Simulation summary

amorphous In87Zn13 oxide
functional: r²SCAN+rVV10
remark: a learned potential made the glass
phonon heat capacity Cv(500 K) in the harmonic approximation: 0.423 J/g·K
phonon heat capacity Cv(600 K) in the harmonic approximation: 0.434 J/g·K